First-principles data

Q: What does r2SCAN+rVV10 give for ZnCu2GeTe4 (space group I-42m, no. 121)?
A: The ∂P_a/∂T at constant strain at 300 K is 1.6 MPa/K, the compressive thermal stress along b per unit temperature rise in a fixed cell at 300 K is 1.6 MPa/K and the c-axis thermal pressure coefficient at 300 K is 1.7 MPa/K.

Q: What does r2SCAN+U give for CoVO4 (space group Cmcm)?
A: The average phonon frequency of the Co atoms is 329 cm-1, the average phonon frequency of the V atoms is 412 cm-1 and the average phonon frequency of the O atoms is 493 cm-1.

Task: estimate the r²SCAN result for Ba(ClO3)2·H2O (space group C2/c, no. 15).
Answer: nearest-neighbour H–O distance 0.97 angstrom, nearest-neighbour Cl–O distance 1.49 angstrom and nearest-neighbour Ba–O distance 2.70 angstrom

Task: estimate the r²SCAN result for Rh4GaLiO8 (space group F-43m, no. 216).
Answer: ΔE_f -1.3 eV per atom